DFT results

YInHfTe5 (P-1) by r2SCAN+rVV10 -> formation energy per atom -1.0 eV atom⁻¹
CeScCdH$_{7}$ (P-1) by r2SCAN+rVV10 -> formation energy per atom -0.4 eV atom⁻¹
Cs$_{2}$KAu$_{3}$Bi$_{2}$ (P2$_{1}$/m) by DFT (r2SCAN) -> formation energy per atom -0.4 eV atom⁻¹
ZnSiP$_{2}$ (P-4m2), without spin polarization by r2SCAN+rVV10 -> formation energy per atom -0.3 eV atom⁻¹ [measured: ZnSiP2 (I-42d): formation enthalpy -123.9 kJ/mol]